formula	symmetry	case	theory	calculated band gap [eV]
MgHgPbGeAs4	C2	-	DFT (PBEsol)	0.00
BaSrZnAl	R3m	(11-20) surface, 6.7 Å film	DFT-LDA	0.00
Hf₄C₂AsTe (11-20) surface	P-6m2	slab thickness = 6.9 Å	HSE12s	0.00
HgZn₃STe₃	Amm2	-	r²SCAN+rVV10	0.50